{"formula": "cubic CaHF", "sg": "F-43m, No. 216", "xc": "SCAN+rVV10", "median energy of the optical transitions [eV]": 9.312}
{"formula": "tetragonal Nb4N3", "case": "strained +4.5% in shear between [001] and [100]", "xc": "r²SCAN", "density of states within about 0.2 eV of the Fermi level [states/eV per atom]": 0.358, "energy relative to the unstrained cell [meV/atom]": 8.082, "shear stress [GPa]": 4.788}
{"formula": "monoclinic C2N4O4Te3", "sg": "C2/c, No. 15", "case": "+2.4% [010] uniaxial strain, lateral dimensions fixed", "xc": "HSE06+D3", "mean distance to the nearest neighbour [Å]": 1.505, "shortest distance from O to its first shell of neighbours [Å]": 1.224, "longest distance from O to its first shell of neighbours [Å]": 1.242}
{"formula": "tetragonal FeGa4Al", "sg": "I4/mcm, No. 140", "xc": "MACE-MPA-0 (machine-learned potential)", "remark": "without LO-TO splitting", "highest zone-center phonon frequency [cm-1]": 328}
{"formula": "orthorhombic TiAg5", "sg": "Cmmm, No. 65", "xc": "r²SCAN", "density of states within about 0.2 eV of the Fermi level [states/eV per atom]": 0.515, "spin polarisation near the Fermi level [%]": 18.99, "largest spin moment on one atom [μB]": 1.295}
{"formula": "tetragonal Sr3TiPbO7", "sg": "I4mm, No. 107", "xc": "MACE-MPA-0+D3(BJ) (machine-learned potential)", "remark": "without LO-TO splitting", "highest zone-center phonon frequency [cm-1]": 770}
{"formula": "monoclinic ordered Hf1.5Zr0.5C", "sg": "Pm, No. 6", "case": "uniaxially strained by -2% along [010]", "xc": "GGA-PBEsol", "volume [Å³/atom]": 16.0}
{"formula": "tetragonal CrRh2Pb", "sg": "I4/mmm, No. 139", "case": "-1% isotropic strain within the (001) plane", "xc": "TM", "density of states within about 0.4 eV of the Fermi level [states/eV per atom]": 0.533, "largest spin moment on one atom [μB]": 2.947}